First-principles data

formula & space group & theory & remark & mixing energy relative to Y4Te3S4 and Y4Te3Se4 in the C2/m structure [meV atom⁻¹] \\
\hline
Y4Te3SeS3 & C2 & MACE-MPA-0 (machine-learned potential) & doubtful: the cell and its end members may not have kept one structure & 3.274 \\